Simulation summary

When PbRh2Li in Fm-3m is calculated with PBEsol, the atomic volume is 15 Å³/atom.
We ran r2SCAN on InYLi2 in Fm-3m and found that its r2SCAN electron-phonon resistivity at room temperature in the lowest-resistivity direction is 48.94 μΩ cm, its ratio of the largest to the smallest principal resistivity calculated with r2SCAN is 1, its electrical resistivity due to phonon scattering at 77 K, calculated with Ziman's formula and the r2SCAN functional is 8.66 μΩ cm, its temperature coefficient of resistivity (TCR) due to electron-phonon scattering at room temperature, calculated with r2SCAN is 0.37 % per K, its Drude mean free time of electrons at room temperature from the r2SCAN functional is 22.6 fs and its plasma energy ħω_p (r2SCAN) is 2.10 eV.